First-principles data

Formula & Space group & Case & Theory & Remark & Result \\
\hline
elementary step BH2OC(CH3)(CHC(CH3)(O))(ads) → acac(ads) + BH2(ads) on the Rh(100) surface & - & acac: acetylacetonate & harmonic transition-state theory on optB88-vdW//rev-vdW-DF2 & the same calculation in rev-vdW-DF2 missed its lab check on barriers; a lower, chelated state may have been missed; further bonds break past the saddle & log10 k_f(200 °C) in s⁻¹ 4.4; log10 k_f(300 °C) in s⁻¹ 5.9; log10 k_f(400 °C) in s⁻¹ 7.0 \\
w-aluminium nitride & - & pair made of Al-site Y and Al-site Zr, charge 0, spin 1/2, about Cs symmetry, nucleus: Al with 4 N at 1.86 to 1.90 Å, 3.21 Å from the atom with the most spin, mean of 2 alike & r2SCAN on HSE06 geometries & - & spin density integrated over the atom's Voronoi cell 0.007 electrons \\
bare Ta(110) & - & ordered monolayer of the thiol C11H25NS (R-SH → RS* + ½ H2, R = 11-aminoundecyl), 3.72 molecules per nm², 2 per cell & optB88-vdW on rev-vdW-DF2 geometries & this kind of calculation missed its lab check; such changes were mostly too negative; noisy by about 0.05 eV & work function difference (coated minus uncoated) -2.52 eV \\
short-circuited oxide capacitor of tetragonal BaTiO3 (001) (P4mm) on SrRuO3(001) and under SrVO3(001), both electrodes with SrO termination & - & 17 cation planes thick, ending in TiO2, cubic perovskite SrRuO3 and cubic perovskite SrVO3 strained to fit the film, abrupt single-domain model, polarized away from the top interface, reached by spontaneous reversal from the opposite polarity & HSE06 band edges on the r2SCAN+rVV10 line-up & this method missed its lab check; sensitive to spin; a band edge is near the Fermi level in r2SCAN+rVV10, so carriers may spill into the film & n-type SBH (polarization away from the interface) 0.94 eV; φ_Bn at the interface where P points from the film into the electrode 0.58 eV; hole SBH at the interface on the tail side of the polarization vector 2.39 eV; Φ_p (P pointing toward the interface) 2.74 eV \\
hexagonal MoSi2(10-11), Si-terminated, with one top-plane Si replaced by Ag & - & - & RPBE on rescaled rev-vdW-DF2 geometries & the same calculation in rev-vdW-DF2 missed its lab check on pure metals & Ag_Si defect formation energy with chemical potentials from solid Ag and solid Si 0.89 eV; ΔE_seg (this site minus the equivalent site at 4.5 Å depth) -1.70 eV \\
ZnO (P63mc) with Ge on 2.78% of the Zn sites (1.2×10²¹ cm⁻³) & - & periodic array of neutral dopants, at the undoped r2SCAN lattice, site symmetry 3m, no spin-orbit coupling & LAK on r2SCAN geometries & not checked against measurements; another form is close in energy, and other methods may prefer it & Fermi energy measured from the bottom of the conduction band for rigid filling of the undoped host bands with as many electrons 1.645 eV; Fermi-level density of states N(E_F) for the same number of electrons in rigid host bands 3.1e+21 per eV per cm³ \\
CO2* on O-precovered Ru(10-15), 14.8 O nm⁻² & - & 1.35 nm² of surface per periodic cell & rev-vdW-DF2 & the search may have missed a lower arrangement of the layer & net QTAIM charge on the adsorbate 0.03 e; ΔWF on adsorption -0.37 eV; highest harmonic vibrational frequency of the adsorbate 2329 cm-1 \\
α-cristobalite SiO2(101) with 4.9 single silanols per nm² & - & reaction O-VO(OiPr)2* + H2O + H2O → O-VO(OH)(OiPr)* + iPrOH + H2O (co-reactant's ligand exchange; following O-H* + VO(OiPr)3 → O-VO(OiPr)2* + iPrOH; the grafted V is bonded to one O of the surface), 1.63 nm² cell & rev-vdW-DF2//r2SCAN+rVV10 & r2SCAN+rVV10 missed its lab check on barriers; a higher saddle may lie on the way & forward reaction barrier from the adsorbed state 0.83 eV; saddle-point energy relative to the separated reactants -0.45 eV; energy barrier of the reverse surface reaction, from adsorbed products 0.24 eV; max(E_j − E_i) over all states i and later states j of the reaction path, including the desorbed state 1.69 eV \\
hafnium zirconate (HfZrO4) & Cmmm, no. 65 & O-site Se, site 4j, neighbors 2 × Hf + 1 × Zr, mean distance 2.10 Å & DD-RSH-CAM & an unsure finite-size correction & transition level ε(6+/4+) measured from the VBM 2.32 eV; transition level ε(6+/4+) measured down from the CBM 4.20 eV \\
diamond cubic elemental silicon & - & pair made of a substitutional B impurity and interstitial Fe, charge +1, Cs but nearly C3v symmetry, local vibrational mode: the highest of 2 & RPBE at r2SCAN's lattice & - & harmonic mode frequency ω (64-site supercell, Brillouin zone sampled at one point) 628 cm-1 \\
β-gallium sesquioxide & C2/m, no. 12 & pair made of Ga-site Fe and Ga-site Ge, charge 0, spin 2, on the Ga site with 4 O at a mean 1.84 Å and the Ga site with 6 O at a mean 2.00 Å, about C1 symmetry & PBEsol on HSE06 geometries & - & summed spin population Σρ(Fe) 3.67 electrons; summed spin population Σρ(Ga) -0.04 electrons; summed spin population Σρ(Ge) 0.01 electrons; summed spin population Σρ(O) 0.36 electrons \\
amorphous phase of In-Ga-Zn-O with 3:1:1 cation stoichiometry & - & In atom (bonded to 4 O; to 5 O without the defect; 2.49 Å from the defect) at interstitial H (charge +1; as a hydroxyl; nearest metals In at 2.5 Å, Ga at 2.6 Å, Zn at 2.6 Å, In at 2.6 Å and In at 2.7 Å) & HSE06 on r2SCAN geometries & such values missed their lab check, which had only other elements; a learned potential made the glass & indium-115 quadrupolar coupling C_Q -350 MHz \\
aqueous conversion of [Sr(C3H2O4)(OH)(H2O)5]⁻ (roughly dodecahedral, singlet, ligand bound by 2 carboxyl O) to [Sr(C3H2O4)(OH)(H2O)4]⁻ (capped trigonal prismatic, singlet, ligand bound by 2 carboxyl O) & - & balanced by liquid water; ligand, in any protonation state: malonate & r2SCAN-D4/SMD//B3LYP-D4 with no outer waters & not checked against measurements & standard-state Gibbs free energy change (25 °C) -2.8 kJ/mol \\
AlTiN2 & I41/amd, no. 141 & vacancy-mediated migration of Os, ordered compound, not a random alloy, X_N–V_N pair (X = migrating atom) & PBEsol on r2SCAN geometries & not checked against measurements & solute–vacancy binding energy (positive = attractive) 1.20 eV \\
antiferrodistortive strontium titanium trioxide & - & Ti-site Tc, total magnetic moment 3 μB for q = 0 and 2 μB for q = -1 & HSE06 & depends on the cell's size; may include a distortion of the host itself & configuration-coordinate difference ΔQ between the q = 0 and q = -1 equilibrium geometries 1.87 amu^½ Å; largest shift in atomic position between the relaxed 0 and -1 charge states 0.09 angstrom \\
3C-SiC & F-43m & N on C's site next to a vacancy of Si, in its lowest form at each charge & DD-r2SCAN & the spin is unsure; not checked against measurements & transition level ε(+/0) measured from the VBM 0.11 eV; linear pressure coefficient of ε(+1/0) − E_VBM 1 meV/GPa; linear pressure coefficient of E_CBM − ε(+1/0) -2 meV/GPa \\